Calculated properties

r2SCAN run on LuNi4B in P6/mmm, dilute Al solute (remark: it replaces Ni; with a chemical potential of -0.3 eV for the replaced atom) finished: solution enthalpy referenced to the pure solute element = -1.36 eV